Calculated properties

V_O–2F complex near the interface of a-Al₂O₃ on a-InGaZn₄O₇, 0.2 Å deep in a-InGaZn₄O₇, measured from interface 2; HISS (remark: one site in one model; a lower structure may be missing; not checked against measurements); binding energy (positive if bound) relative to 2 free F atoms (Fermi level at the VBM of amorphous InGaZn4O7): 4.28 eV; binding energy (positive if bound) relative to 2 free F atoms (Fermi level at mid-gap of amorphous InGaZn4O7): 7.68 eV
(110)-oriented Cu surface (space group Fm3̄m, No. 225), 16.4 Å slab model cut between planes separated by 1.26 Å, positions optimized in a (1×1) cell, copper site 2.45 Å deeper than the outermost atom; r2SCAN; outward displacement from the bulk site: -0.02 Å; lateral displacement from the bulk site: 0.00 Å; Bader charge: 0.02 e; shortest Cu-Cu distance: 2.446 Å
HfZrO4 (space group Cmmm), Br on O's site, on the 4g site with 1 Hf + 2 Zr neighbours at a mean 2.10 Å, with the pure elements as reservoirs; rev-vdW-DF2 with HSE06 band edges (remark: not converged with the cell's size; not checked against measurements); formation energy with Fermi level in mid gap: 4.99 eV; most stable charge with Fermi level in mid gap: 1 e
TiSi₂ (space group Fddd, No. 70), Si-rich by 0.2 at.%, a < b < c; RPBE + dilute-defect thermodynamics (remark: the same calculation in r2SCAN missed its lab check on diffusion in compounds); effective activation energy at 300 °C of diffusion by the Si vacancy, formation plus migration (along b): 3.69 eV; effective activation energy at 300 °C of diffusion by the Ti vacancy, formation plus migration (along b): 4.00 eV; effective activation energy at 300 °C of diffusion by the Si interstitial, formation plus migration (along b): 1.70 eV; effective activation energy at 300 °C of diffusion by the Ti interstitial, formation plus migration (along b): 6.62 eV
IrAl(110) slab with one Hf atom substituted at the Al site 2.2 Å below its Al/Ir-terminated surface; rev-vdW-DF2; height of Hf above the clean surface's top atoms: -2.14 Å; displacement of Hf from the lattice site: 0.11 Å; distance from Hf to the nearest Ir: 2.59 Å; distance from Hf to the nearest Al: 2.97 Å; Bader charge of Hf: 1.62 e; largest displacement of a host atom: 0.19 Å
monoclinic (P21/c) Hf0.5Zr0.5O2 with In on 12.5% of the cation sites and Nb on 12.5% of the cation sites, stress-free, one quasi-random Hf12Zr12In4Nb4O64 cell; HSE06 (remark: not checked against measurements); shortest edge of the pseudocubic cell: 5.128 Å; middle edge of the pseudocubic cell: 5.164 Å; longest edge of the pseudocubic cell: 5.323 Å
CCN* on Rh(211); RPBE//rev-vdW-DF2 (remark: the same calculation in rev-vdW-DF2 missed its lab check); formation energy (against CH4(g), NH3(g) and H2(g)): 4.26 eV
reaction Co(iPr-amd)2* → Co(CH3CH(CH2)NC(CH3)NCH(CH3)CH3)(iPr-amd)* + H* on Co/Si-terminated CoSi(100), iPr-amd: N,N'-diisopropylacetamidinate; RPBE//rev-vdW-DF2 (remark: may be bound too weakly, as this method favours another spin; the barrier may be too low, as DFT didn't follow the whole path); energy of the transition state relative to the gas-phase reactant: 0.37 eV
alpha-quartz SiO₂ (space group P3₂21, No. 154), vacancy-boron pair (V_O–B_Si), net magnetization 0 μB (q = +1), 1 μB (q = 0), metastable geometry for q = +1; HSE06; mass-weighted displacement ΔQ between the charge states (+1/0): 3.50 amu^½ Å; largest displacement of an atom between the charge states (+1/0): 0.59 Å
Au (space group Fm3̄m, No. 225), freestanding nanowire (growth direction [100], diameter 1.32 nm), 32-atom repeat unit, axial transport at 300 K; RPBE on rescaled r2SCAN geometries (remark: not checked against measurements); ballistic conductance: 13.7 G₀; ballistic conductance per cross-sectional area: 0.753 ×10¹⁵ S/m²; ratio to the bulk's ballistic conductance per area: 0.898; ratio to the bulk's conductivity (at the same constant relaxation time): 0.705
gas-phase dissociation SeCl(NEtMe) → Se(NEtMe) + Cl; PBE0-D3(BJ)//ωB97X-D3(BJ) (remark: not checked against measurements); bond dissociation energy at 0 K: 2.58 eV
second transition state in the aqueous cleavage of the Si-O bond of SiF3-OSi(OH)3 (a cluster model of SiO2) by HF with H3PO4, 3 further explicit waters, etchant at 1 mol/L, its parts already together, associative path; at this point: Si-O forms; B3LYP-D4/C-PCM; Si-O distance (bond to the leaving group): 1.692 Å; magnitude of the imaginary frequency: 56 cm-1; Si-O distance (forming bond): 2.865 Å; angle between the forming bond and the bond to the leaving group: 76 degrees